## anatase HfO₂
LDA results
remark: doubtful: it includes the strain energy of another functional's geometry
energy relative to the P21/c structure: 71.38 meV/atom

## fluorite ZrO₂
GGA-PBE results
remark: doubtful: it includes the strain energy of another functional's geometry
energy relative to the P21/c structure: 66.35 meV/atom